formula & symmetry & theory & remark & theoretical energy gap [eV] \\
\hline
Pb3Hf2O9F2 & C2/c & r2SCAN+rVV10 & - & 0.75 \\
O7 Rh1 Sm3 & Cmcm & r2SCAN meta-GGA & 4f levels left out & 0.00 \\
Fe2CoAs2P4 & Pbca & HSE06 hybrid DFT & - & 1.49 \\
LaTmSc2O6 & Pmc21 & DD-RSH-CAM & 4f levels left out & 7.49 \\